formula, symmetry, case, functional, remark, average carrier speed at the Fermi level [×10⁵ m/s]
hexagonal As₄Rh₆Sr, P6̄m2, r2SCAN structure, HSE, -, 4.46
trigonal In₃Ni₂, P3̄m1, r2SCAN structure, LAK, -, 8.06
orthorhombic C₄OsSc₃, Immm, "r2SCAN structure, axes a < b < c", r2SCAN + SOC, -, 4.19
tetragonal AuPb₃, I4̄2m, r2SCAN structure, HSE, -, 6.97
hexagonal Rh₃W, P6₃/mmc, r2SCAN structure, r2SCAN + SOC, -, 4.09
ε-AuSn₂, -, "r2SCAN structure, axes a < b < c", HSE, -, 7.06
hexagonal MoNiP, P6̄2m, r2SCAN structure, LAK, -, 2.37
orthorhombic GeN₂Sr₂, Cmce, "r2SCAN structure, axes a < b < c", HSE, "its Fermi surface is small, so slight doping could change this greatly; this method found a gap on its coarse mesh, which may be false", 2.86